Calculations on an O atom (neighbours In at 2.21 Å (which has 5 O), In at 2.29 Å (5 O), In at 2.31 Å (5 O), In at 2.39 Å (5 O); 1.84 Å from the defect) at an O vacancy (charge +2; the missing O was bonded to 4 In and 1 Zn; nearest metals In at 2.3 Å, In at 2.3 Å, Zn at 2.4 Å, In at 2.4 Å and In at 2.5 Å) in amorphous In-Zn oxide (In:Zn = 2:1) (1 eV broadening, energy scale calibrated to ZnO's measured peak) with r2SCAN with half a core hole (remark: not checked against measurements; a learned potential made the glass) yield a peak cross-section of the O K-edge absorption (1st of 2 peaks) of 1.19 Mb and a peak cross-section of the O K-edge absorption (2nd of 2 peaks) of 0.97 Mb.